DFT results

The arsenic–nitrogen complex (As_Si–N_i) in diamond cubic silicon [Fd-3m] (net spin moment: 1 μB for charge +1, 0 μB for charge 0) was studied in HISS (remark: one charge is never the lowest (negative U); such barriers missed their lab check, and real ones can be far lower), where its ΔE_b for e⁻ capture (Marcus), initial charge state +1 equals 0.27 eV, its E_b,p (classical, CC diagram, q = 0 before capture) equals 0.02 eV and its Marcus hole-capture barrier, q = 0 equals 0.03 eV.
Substitutional carbon on the oxygen site (CO) in hexagonal lanthanum oxide [P-3m1] (M_tot = 0 μ_B at q = +6, M_tot = 1 μ_B at q = +5, metastable state at q = +5) was studied in r2SCAN (remark: it has rearranged away from the named sites; one charge is never the lowest (negative U); an unsure charge correction; one vibration describes it poorly; such barriers missed their lab check, and real ones can be far lower), where its ΔE_b for e⁻ capture (Marcus), initial charge state +6 equals 0.20 eV.
Within DD-r2SCAN, substitutional iridium on the indium site (IrIn) in bixbyite indium oxide (In site with O coordination number 6 and average bond distance 2.18 Å, supercell moment 2 μB for charge +2, 1 μB for charge +1) (remark: the host also self-traps holes; such barriers missed their lab check, and real ones can be far lower) is found to have a Marcus hole-capture barrier, q = +1 of 0.18 eV.
Within DD-r2SCAN, the nitrogen–oxygen complex (NC–OC) in 4H-silicon carbide [P6_3mc] (h and k C sites, moment 0 μB for q = +1 and 1 μB for q = 0, metastable structure for q = +1) (remark: one charge is never the lowest (negative U); other motions may carry the capture; the carrier changes its orbital on the way; from an extrapolated curve; such barriers missed their lab check, and real ones can be far lower) is found to have a Marcus hole-capture barrier, q = 0 of 1.01 eV.